DFT results

Crystal  Case  Functional  Remark  Hf 4f7/2 chemical shift referenced to the substrate's own Hf 4f7/2 line [eV]
fluorinated monoclinic HfO2(-111), with 18.3 F per nm²  surface Hf atom (bonded to 3 O and 4 F, and to As of the adsorbate; 2.1 Å below the adsorbate-free surface's top heavy atom) beside intact adsorbed AsH3, coverage 0.76 per nm²  PBEsol ΔSCF on r²SCAN+rVV10 geometries  its lab check passed, but had no case like this; the surface is metastable, as it has a lower form; a bond of the surface opens; less sure for a transition metal in a compound  0.86